DFT results

Task: estimate the rev-vdW-DF2 result for TaCp(CO)3 adsorbed on Al-terminated Al3Ta(110).
Answer: shortest Ta–Al bond length between adsorbate and surface 2.75 Å, shortest bond from adsorbate Ta to surface Ta 3.43 Å, shortest C–Al bond length between adsorbate and surface 2.20 Å, shortest C–Ta bond length between adsorbate and surface 2.11 Å, shortest O–Al bond length between adsorbate and surface 1.91 Å and longest Ta–C bond in the adsorbed species 2.46 Å